formula; space group; system; theory; remark; ZPE-uncorrected E_bind(S_i–vacancy) with attraction taken as positive [eV]; S–vacancy binding energy (relative to interstitial S, positive for attraction, with r2SCAN ZPE correction) [eV]
TiSi2; #70; one S atom captured by the Si monovacancy, S adjacent to 5 Ti and 7 Si; PBEsol on rescaled r2SCAN geometries; not checked against measurements; 5.46; 5.46